A nitrogen-on-oxygen substitution (4-fold site) in BaTiAs2O8 [P-3, #147] (1 in every 24 substituted) was studied in r²SCAN, where its a-axis length equals 5.119 angstrom, its unit-cell parameter c equals 7.634 angstrom, its mean dopant–nearest-neighbour distance equals 1.755 angstrom and its atomic volume change ΔΩ/Ω0 equals 0.361 %.
Within r²SCAN, Cl substituting for P (3-fold site) in Y2Ni12P7 [P-6] (1 in 14) is found to have a substitution energy E_sub of 1.19 eV.
Within PBEsol+DMFT, a manganese-on-magnesium substitution in MgMoN2 [P6_3/mmc, #194] (with 25% manganese) is found to have a largest persistent d-electron local moment in the paramagnet of 4.655 μ_B and a largest equal-time local magnetic moment of any d shell of 4.692 μ_B.
Within v2-sregTM, the (101) facet of Ag2Al [P4/nmm, #129] (11.1 Å thick) is found to have a work function Φ of 4.27 eV.
Sc4Pd2HgIn [C2/m, #12] was studied in GGA-PBEsol, where its a-axis length equals 8.282 angstrom, its unit-cell parameter b equals 4.769 angstrom, its unit-cell parameter c equals 8.332 angstrom, its mass density equals 7.580 g/cc, its average nearest-neighbor distance equals 2.873 angstrom and its mean separation ⟨d⟩ between mercury and its 8 closest neighbors equals 2.912 angstrom.
WMo3Se2Te6 [Cm, #8] was studied in HSE, where its computed width of the largest electronic gap close to EF equals 0.960 eV and its computed gap between the highest occupied and lowest unoccupied levels equals 0.960 eV.
BaPb7Si4O16 [Pm, #6] was studied in MACE-MPA-0 (machine-learned potential), where its ΔEf equals -2.15 eV per atom.
A palladium-on-platinum substitution (8-fold site) in Pt2Te [C2/m, #12] (1 in every 24 substituted) was studied in HSE, where its substitution energy E_sub equals -0.24 eV.